DFT results

Q: What does r²SCAN give for tetragonal AlSbSiO₆ (P4₂nm, No. 102)?
A: The V/N is 9.3 A^3/atom.